Simulation summary

r2SCAN+rVV10 gives a full inhibitor layer of acetic acid (bound by AcOH → C2H3O2* + ½ H2) on Pt(111) (clean surface) (in-plane cell area 1.67 nm², areal density of 7.2 molecules/nm²) an average length of the O–Pt bonds anchoring the molecules to the surface of 2.10 angstrom, an average Bader charge on each molecule's largest adsorbed fragment of -0.46 e and a change in cell dipole moment relative to the uninhibited surface, positive with the positive end outward of 2.46 e Å.